Simulation summary

## gas-phase dissociation Mn(EtCp)2 → Mn(EtCp) + EtCp
PBE0-D3(BJ)//ωB97X-D3(BJ) results
remark: not checked against measurements; a ground state's spin is unsure
dissociation energy at 0 K: 2.56 eV

## gas-phase bond fission of WO₂F₂ yielding WO₂F + F
B2GP-PLYP-D3(BJ)//ωB97X-D3(BJ) results
remark: not checked against measurements
dissociation energy at 0 K: 6.10 eV

## gas-phase dissociation Ru(EtCp)Et → Ru(EtCp) + C2H5
PBE0-D3(BJ)//ωB97X-D3(BJ) results
remark: not checked against measurements
dissociation energy at 0 K: 3.09 eV

## gas-phase bond fission of ICl₂ yielding ICl + Cl
PBE0-D3(BJ)//ωB97X-D3(BJ) results
remark: not checked against measurements
dissociation energy at 0 K: 1.10 eV

## dissociation of gaseous W(CO)(NH₃) into W(CO) and NH₃
PBE0-D3(BJ)//ωB97X-D3(BJ) results
remark: not checked against measurements; a ground state's spin is unsure
dissociation energy at 0 K: 1.21 eV

## gas-phase dissociation c-C4HF7 → C4HF6 (SMILES F[C]1C(F)C(F)(F)C1(F)F) + F, parent molecule: heptafluorocyclobutane
PBE0-D3(BJ)//ωB97X-D3(BJ) results
remark: not checked against measurements
dissociation energy at 0 K: 4.73 eV

## gas-phase dissociation B(NHMe)3 → B(NHMe)2 + NHMe
PBE0-D3(BJ)//ωB97X-D3(BJ) results
remark: not checked against measurements
dissociation energy at 0 K: 4.87 eV

## gas-phase bond fission of SiH₃SiH yielding Si(SiH₃) + H
PBE0-D3(BJ)//ωB97X-D3(BJ) results
remark: not checked against measurements
dissociation energy at 0 K: 3.04 eV